formula	space group	system	theory	remark	result
YbHg2	-	(11-20) film, about 10 Å thick, with Ag for the outermost Hg	GGA-PBEsol	-	average nearest-neighbour interatomic distance 2.896 Å; height difference Δz between the highest and lowest atoms 7.218 Å; substituent–host nearest-neighbor distance in the film 2.770 Å
Ti2Ni3Si4	P-3m1	hafnium substituting for titanium, 1 in 8	r²SCAN	-	a-axis lattice constant 3.812 Å; c-axis lattice parameter 10.14 Å; average of the 3 shortest interatomic distances from the doping site 2.469 Å; lattice volume change on a per-atom basis 1.009 %
Ta2Ni3Zn(10-10) slab	P63/mmc	4.2 Å film	HSE	doubtful: it includes the strain energy of another functional's geometry	surface energy 2.5 J/m^2
Sr3InAlSi2	Imm2	(010) surface, 7.2 Å film	DFT-LDA	doubtful	D(E) averaged from about 0.2 eV below to about 0.2 eV above EF 0.536 states/eV per atom
Ti2PdSiGe	Pmc21	-	r²SCAN	-	formation energy from the elements -0.7 eV per atom
Ta2Mo(110) slab	I4/mmm	11.3 Å film	r2SCAN+SOC	-	D(E) averaged from about 0.2 eV below to about 0.2 eV above EF 0.823 states/eV per atom
ScMo5(100) slab	C2/m	19.1 Å film	r²SCAN	-	D(E) averaged from about 0.2 eV below to about 0.2 eV above EF 0.798 states/eV per atom
AgAlS2(10-10) slab	R-3m	10.1 Å film	HSE	-	electron affinity (EA) 5.6 eV
Ba3ScTi2O9	P-3m1	zirconium substituting for titanium, 1 in 4	PET-OMat-S (machine-learned potential)	-	substitution energy -0.9 eV
Ca2AlCrF10	P-1	-	r²SCAN	-	mean atomic volume 14 Å³ per atom
LaPbO2Cl	P21/m	zirconium substituting for lanthanum, 1 in 6	HSE	-	calculated maximum gap around the Fermi energy 3.900 eV; calculated energy gap between occupied and unoccupied states 0.000 eV
Ba5SSe4	Immm	-	GAM	doubtful: it includes the strain energy of another functional's geometry	formation energy from the elements -1.8 eV per atom
ilmenite LiNbO3	-	erbium substituting for niobium, 1 in 8	GGA-PBEsol	doubtful: the cells may differ in a second way, such as a distortion that only some of them made, so their differences needn't come from the stated change	substitution energy 3.5 eV
ScSbSe2Te	-	sheet	HSE	doubtful	electron affinity (EA) 3.6 eV
Ni5Sn	Cmmm	-	MACE-MPA-0 (machine-learned potential)	-	formation energy from the elements -0.1 eV per atom
Hf2TiVTe8	C2/m	-	DFT-LDA	-	D(E) averaged from about 0.4 eV below to about 0.4 eV above EF 0.507 states/eV per atom; spin polarization near the Fermi level 37.01 %; highest spin moment of any atom 1.360 μB